First-principles data

1. gas-phase dissociative ionization e⁻ + SiMe2Cl2 → SiMeCl2 + CH3⁺ + 2 e⁻: CCSD(T)//ωB97X-D3(BJ) (remark: not checked against measurements) thermochemical threshold E_th(0 K) 13.80 eV